Calculated properties

* Ti5Si4 (P4_12_12), Al_Si defect (site 2 of 2), substitution level 1/16: PBEsol mean density of states in a window of roughly ±0.4 eV centred on E_F 0.656 states/eV per atom
* NaCl-type InTe, Al_In defect, substitution level 1/16: r2SCAN+SOC mean density of states in a window of roughly ±0.4 eV centred on E_F 0.426 states/eV per atom
* TiIr4Zn2Ga (P4/mmm), Nb_Ti defect, substitution level 1/4: r2SCAN+SOC mean density of states in a window of roughly ±0.4 eV centred on E_F 0.182 states/eV per atom
* Hf7TiC6N2 (Cm), P_N defect (site 2 of 2), substitution level 1/4: r2SCAN+rVV10 mean density of states in a window of roughly ±0.4 eV centred on E_F 0.142 states/eV per atom
* BaLa3In2 (Pmc2_1): SCAN mean density of states in a window of roughly ±0.4 eV centred on E_F 0.971 states/eV per atom
* BaTa5O8 (P4/m), neutral O vacancy (site 2 of 2), 28-atom cell: mTASK mean density of states in a window of roughly ±0.4 eV centred on E_F 0.142 states/eV per atom
* 2H-TaS2, Bi_Ta defect, 25% Bi-doped: rVV10 mean density of states in a window of roughly ±0.4 eV centred on E_F 0.692 states/eV per atom
* TiPd (P4/mmm), Co_Pd defect, substitution level 1/16: r2SCAN+rVV10 mean density of states in a window of roughly ±0.4 eV centred on E_F 1.119 states/eV per atom